{"compound": "ErSi on InP(100)", "method": "r2SCAN", "areal energy density of the interface [J/m^2]": -0.244}
{"compound": "cubic YSb(100)/cubic SiGe(110)", "method": "r2SCAN+rVV10", "d_min (film–substrate) [Å]": 2.67, "interfacial dipole shift [eV]": -0.858}